First-principles data

[r2SCAN+rVV10] otherwise bare Si(001)-(2×1), reaction GeH3* → GeH2* + H* (decomposition of an adsorbed fragment; the group's H moves to a surface Si atom that is bonded to its site, and its Ge atom bonds to a surface Si atom that is bonded to its site) at neighbouring atoms of two dimers in one row (Si-GeH3 and Si-H), 2.36 nm² cell: ΔE_ZPE of activation = -0.03 eV
[DFT (r2SCAN)] non-crystalline InGaZnO4 formed by cooling at 270 kelvin per picosecond, O atom (bonded to 1 In and 2 Ga; 2.94 Å from the defect) at an O vacancy holding one H (charge -1; as H on metal; the missing O was bonded to 2 In, 1 Ga and 1 Zn; nearest metals Zn at 1.8 Å, In at 1.8 Å, Ga at 1.9 Å, In at 2.7 Å and Ga at 3.3 Å) (remark: not checked against measurements; a learned potential made the glass; it may ionize in a larger cell; metals trap two of the electrons, and in HSE06 such forms are almost never as stable as charge +1; includes a lasting rearrangement of the glass; without the cell's charged background, about 0.2 eV higher per unit of positive charge; with the core hole its sign may differ): O 1s binding energy shift without final-state effects, relative to the O average in the defect-free film = 0.49 eV, ΔEB(O 1s, initial state) with respect to the same site in the defect-free cell = -0.06 eV
[ωB97M-V//r2SCAN+rVV10] amorphous SiO2 with 4.1×10¹⁴ OH/cm², reaction O-H* + HfCp(NMe2)3 → O-Hf(C5H5)(NMe2)2* + HNMe2 (HfCp(NMe2)3 = (cyclopentadienyl)tris(dimethylamido)hafnium) at a full inhibitor layer of butanoic acid (bound by nPrCOOH + OH* → C4H7O2* + H2O; 3.4 per nm²), less one molecule per cell,, 1.45 nm² cell (remark: not checked against measurements; one patch of a glass that a learned potential made; the separated products may be too high; the slab has a lower form): ΔE, separated reactants → separated products = -1.84 eV
[HSE06-D3(BJ)//r2SCAN+rVV10] SnF4(001), reaction Sn(acac)* + F* + Sn(acac)2(g) → Sn(acac)2* + SnF(acac)(g) at a top Sn atom (originally bonded to 6 F), 1.65 nm² cell (remark: not checked against measurements): energy change on ligand uptake = -0.06 eV
[hybrid DFT (HSE06)] beta-Si3N4 (P63/m), Os on Si's site, net spin 1 μB at charge +1 and 0 μB at charge 0 (remark: such values missed their lab check): FWHM at 0 K of the luminescence from electron capture by a centre of charge +1 = 0.50 eV, spectral width of the emission at T = 0 K (h⁺ capture, initial q = 0) = 0.49 eV
[r2SCAN+rVV10] slab model of the antipolar orthorhombic Pbca Hf0.5Zr0.5O2 (100) surface (free-standing, 6 cation layers), indexed on a 10.0 × 5.2 × 5.1 Å cell, Hf and Zr in alternate planes, at +1.5% biaxial strain, bare (remark: not checked against measurements): interlayer separation Δz between cation planes 1 and 2 (plane 1 at the surface, two-face average) = 2.218 Å, interlayer separation Δz between cation planes 2 and 3 (plane 1 at the surface, two-face average) = 2.681 Å, interlayer separation Δz between cation planes 3 and 4 (plane 1 at the surface, two-face average) = 2.267 Å
[r2SCAN+rVV10//rev-vdW-DF2] step from cyclo[C(CHCH)CHCHCHCHCH]* and O* (initial state) to cyclo[C(CHC)CHCHCHCHCH]* and OH* (final state) on the Ru(0001) facet (remark: the same calculation in rev-vdW-DF2 missed its lab check): activation energy relative to the separately adsorbed reactants = 1.57 eV
[rev-vdW-DF2] the reaction cyclo[CH(SiI3)CHCHCHCH]* → cyclo[CH(SiI2)CHCHCHCH]* + I* on Si-terminated hexagonal MoSi2(10-11): TS I···Si distance (bond cleavage) = 2.70 Å, TS imaginary mode frequency with a frozen slab (absolute value) = 27 cm⁻¹, Q_ads^TS (Bader, net) = -1.24 e, ZPVE correction to the forward barrier height = -0.01 eV
[DFT (r2SCAN)] a-Ga2O3, H atom (of a hydroxyl; nearest O at 0.994 and 1.69 Å; its O has Ga at 1.86 Å (which has 4 O), Ga at 1.96 Å (5 O)) at interstitial H (charge +1; as a hydroxyl; nearest metals Ga at 2.4 Å, Ga at 2.5 Å, Ga at 2.6 Å, Ga at 2.7 Å and Ga at 3.2 Å) (remark: such values missed their lab check, which had only other elements; a learned potential made the glass): electric quadrupole coupling constant C_Q of the ²H nucleus = 0.204 MHz, quadrupole asymmetry parameter η = 0.05
[DFT (PBEsol)] antipolar Pbca HfO2 with cation-site fractions of 6.25% Mo and 3.12% compensating vacancies, stress-free, one quasi-random Hf29Mo2O64 cell (remark: not checked against measurements): ΔE relative to the polar Pca2_1 phase = -10.0 meV per formula unit
[r2SCAN+rVV10] Mo adatom at a close-packed step on Mo(110) with Sb at alternate step-edge sites (remark: this method missed its lab check on barriers; the adatom is metastable, as it's lower once it enters or rearranges the surface; the slab's magnetism may be an artefact; the added element's arrangement is assumed): upper-terrace diffusion barrier (hopping) = 0.604 eV, barrier to adatom hopping along the ascending step edge, on the lower terrace side = 0.739 eV, activation energy for hopping down over the step edge, starting at the upper edge = 2.927 eV, ΔEES for the hopping mechanism, ETS(descent) − ETS(terrace) = 2.323 eV, step-edge exchange barrier for downward transport, referenced to the adatom at the upper edge = 1.430 eV, ESB for descent by exchange (descent transition state relative to terrace transition state) = 0.826 eV
[PBEsol on r2SCAN geometries] ZnO (P63mc, no. 186), shear displacement of 1/3[-12-10] across the (10-10) slip plane, between atomic planes 1.87 Å apart, with 2×10²⁰ free electrons per cm³ (remark: not checked against measurements): unstable stacking-fault energy, relaxed only along the normal = 1088 mJ/m²
[DFT (PBEsol)] fcc Rh asymmetric Σ75 grain boundary (3 -4 0)/(2 -11 10) (52.2°) with interstitial O, site ranked 84 of 164 from the most stable by a learned potential, 0.92 solute atoms per nm² (remark: not checked against measurements): binding energy relative to the solute's most stable bulk Rh site, negative when bound = -0.72 eV
[DFT (PBEsol)] Cu (Fm-3m, no. 225), under a constant hydrostatic pressure of 8 GPa, in tension along [100], other stresses relaxed, stress and strain counted from the hydrostatic state: σ_true (tension, ε = 1%) = 1.06 GPa, σ_true (tension, ε = 2.5%) = 2.77 GPa, σ_true (tension, ε = 5%) = 5.96 GPa, σ_true (tension, ε = 7.5%) = 9.35 GPa
[r2SCAN+rVV10] hexafluorobutadiene adsorbed on fluorinated monoclinic HfO2(-111), with 18.3 F per nm², coverage 0.76 per nm², intact (remark: the surface is metastable, as it has a lower form): total Bader charge summed over the adsorbate atoms, net of nuclear charge = 0.02 e, E_vac(after adsorption) − E_vac(before adsorption) = -0.33 eV
[DFT (r2SCAN)] GaAs (F-43m, no. 216), ordered alloy with sulfur at a site fraction x = 1/8 on the arsenic sublattice, neutral Ga8As7S cell of symmetry F-43m, in tension along [111], other stresses relaxed: lateral strain normal to both the tensile axis and [1-10] at 11.9% elongation = -1.9 %, lateral strain normal to both the tensile axis and [1-10] at 12.5% elongation = -1.9 %, lateral strain normal to both the tensile axis and [1-10] at 15% elongation = -2.1 %